Sc3Au2Al3Zn (space group Cm, no. 8) was studied in BLYP, where its computed bandgap equals 0.0 eV.

Ba2CN2BrI (space group P1, no. 1) was studied in GW (G₀W₀@r²SCAN), where its computed bandgap equals 5.6 eV.

Within PBEsol+DMFT, SrNi2F6 (space group P-31m, no. 162) is found to have a computed bandgap of 7.8 eV.

PuSb (space group Fm-3m) was studied in optB86b-vdW, where its computed bandgap equals 0.0 eV.

The (10-10) surface plane of IrGa2 (space group P-62m, no. 189) (d_slab = 6.1 Å) was studied in DFT-HSE06, where its computed bandgap equals 0.0 eV.

Within DFT-HSE06, the (001) surface of Hf2NbC3 (space group I4/mmm) (13.6 Å film) is found to have a computed bandgap of 0.0 eV.

AmI2 (space group P21/c) was studied in HISS, where its computed bandgap equals 2.7 eV.

Within DFT-HSE06, InGa3Al2AsSb5 (space group P1, no. 1) is found to have a computed bandgap of 0.9 eV.

Within GW (G₀W₀@r²SCAN), ordered Si0.5Ge0.5C2N4 (space group P-43m, no. 215) (remark: doubtful: the step to a band edge, which was taken from another method's bands, may not hold here) is found to have a computed bandgap of 6.7 eV.

Within OFR2, the (100) surface plane of YRuSi (space group P4/nmm, no. 129) (d_slab = 18.7 Å) is found to have a computed bandgap of 0.0 eV.

Within DFT-r2SCAN, the (11-20) surface plane of Au2GeSb (space group R-3m, no. 166) (d_slab = 5.9 Å) is found to have a computed bandgap of 0.0 eV.

NaMgSb (space group P4/nmm, no. 129) was studied in HSE06@PBE, where its computed bandgap equals 1.6 eV.

The (100) surface plane of TiNbSb (space group P4/nmm, no. 129) (d_slab = 8.8 Å) was studied in r²SCAN+SOC, where its computed bandgap equals 0.0 eV.

Within DFT-HSE06, ScBN2 (space group P3m1, no. 156) is found to have a computed bandgap of 3.1 eV.

The (11-20) surface of CaTlSbCl6 (space group P312) (14.0 Å film) was studied in HSEsol, where its computed bandgap equals 4.0 eV.

The (10-10) surface plane of BaPd2Ga (space group P6_3/mmc, no. 194) (d_slab = 3.8 Å) was studied in DFT-HSE06, where its computed bandgap equals 0.0 eV.

Within DFT-PBEsol, V9Te2Se6 (space group P1, no. 1) is found to have a computed bandgap of 0.0 eV.

The (110) surface plane of Cs2KIrH6 (space group Fm-3m, no. 225) (d_slab = 12.4 Å) was studied in DFT-HSE06, where its computed bandgap equals 2.8 eV.

Within DFT-HSE06, the (101) surface plane of Ti4Ru5Al (space group P4/mmm, no. 123) (d_slab = 8.9 Å) is found to have a computed bandgap of 0.0 eV.

Within AM05, Cs2H2SSe (space group P-1, no. 2) is found to have a computed bandgap of 3.0 eV.

The (11-20) surface of IrCo4Ag3 (space group P3m1) (4.0 Å film) was studied in PBEsol+DMFT, where its computed bandgap equals 0.0 eV.

Within HSE03, the (010) surface of LaCo2Ga5 (space group Immm) (13.7 Å film) is found to have a computed bandgap of 0.0 eV.

Within r²SCAN0, Cu2ZnSnS4 (space group C2, no. 5) is found to have a computed bandgap of 2.3 eV.

The (100) surface plane of NaIO3 (space group Pnma, no. 62) (d_slab = 9.6 Å) was studied in HSEsol, where its computed bandgap equals 5.0 eV.